| Formula | Case | Theory | Remark | Reaction threshold energy from thermochemistry at 0 K [eV] |
|---|---|---|---|---|
| the gas-phase ion-pair formation e⁻ + C2Cl4 → CCl2⁺ + CCl2⁻ + e⁻ | parent molecule: tetrachloroethylene | ωB97M-V//ωB97X-D3(BJ) | not checked against measurements | 12.48 |
| gas-phase dissociative electron attachment e⁻ + BMe2(NHMe) → BMe(NHMe) + CH3⁻ | - | B2GP-PLYP-D3(BJ)//ωB97X-D3(BJ) | not checked against measurements | 4.33 |